crystal	symmetry	case	theory	remark	result
cubic antiperovskite Ca3SiO	-	-	HSE06	-	photon energy at which the absorption coefficient reaches 10 μm⁻¹ 0.719 eV; reflectivity at 589 nm 32.91 %; refractive index n (λ = 589 nm) 3.057; extinction coefficient at 589 nm 1.330; refractive index n (λ = 193 nm) 1.024; extinction coefficient at 193 nm 1.584
Mg8Rh2Au	P-1, no. 2	-	PBEsol	-	density of states N(E) averaged over approximately E_F ± 0.4 eV 0.356 states/eV per atom
trirutile Ta2VO6	-	Mo dopant on a vanadium site (Mo_V), 1 in 4	BEEF-vdW	not the ground state; doubtful: the moment doesn't fit the electron count, so bands are partly filled on this k-mesh	net spin magnetic moment per cell 9.398 μB; largest local magnetic moment (spin contribution) 2.374 μB
HgBi2(10-10)	P-3m1, no. 164	3.9 Å film	HISS+SOC	-	density of states N(E) averaged over approximately E_F ± 0.2 eV 0.457 states/eV per atom
Ru2Al3	I4/mmm, no. 139	Mo dopant on a Ru site (Mo_Ru), 1 in 10	revTPSS	-	density of states N(E) averaged over approximately E_F ± 0.4 eV 0.322 states/eV per atom
MgScS2	R-3m	(11-20) surface, 10.8 Å film	HSE06	-	WF 3.12 eV
BiInF6	R-3	neutral In vacancy, 32-atom cell	DD-PBE0	-	calculated HOMO-LUMO energy gap ΔE_HL 3.656 eV; net spin magnetic moment per cell 3 μB; largest local magnetic moment (spin contribution) 0.305 μB
1T-titanium diselenide	P-3m1, no. 164	Ge dopant on a Se site (Ge_Se), 1 in 18	r2SCAN+rVV10	-	density of states N(E) averaged over approximately E_F ± 0.4 eV 0.371 states/eV per atom
WMo3Se6Te2	Pm	-	HSE06	-	calculated largest E_g near the Fermi energy 1.089 eV; calculated HOMO-LUMO energy gap ΔE_HL 1.089 eV
Mn6Fe3CoNi2	Cm, no. 8	-	PBEsol	-	atomic volume 10.1 Å³/atom
LaAuAl(100)	Imm2, no. 44	6.9 Å film	HSE06	-	WF 3.45 eV
InGa2N2As	P3m1, no. 156	-	PBEsol	-	density of states N(E) averaged over approximately E_F ± 0.2 eV 0.094 states/eV per atom; G_VRH 39.65 GPa; Hill Young's modulus E_H 106.1 GPa; elastic stiffness constant C11 165.8 GPa; elastic stiffness constant C12 85.66 GPa; elastic stiffness constant C13 66.25 GPa
Y2Sc2GaN5	R3m, no. 160	P dopant on a N site (P_N) (next to 3 Ga and 3 Y), 1 in 15	PBEsol	-	calculated largest E_g near the Fermi energy 0.302 eV; calculated HOMO-LUMO energy gap ΔE_HL 0.302 eV
VNbMo2O10	P4mm, no. 99	neutral Mo vacancy (Vac_Mo), 28-atom cell	LDA	-	density of states N(E) averaged over approximately E_F ± 0.4 eV 0.361 states/eV per atom; net spin magnetic moment per cell 0.001 μB; largest local magnetic moment (spin contribution) 0.000 μB
FeCu3O6	Cmmm, no. 65	F dopant on an O site (F_O) (4-fold site), 1 in 18	r2SCAN	not the ground state; doubtful	substitutional energy -2.32 eV
Co4CuAl5	P4/mmm	Sn substituting for Al (site 1 of 3), 4% Sn	WC	-	density of states N(E) averaged over approximately E_F ± 0.4 eV 0.480 states/eV per atom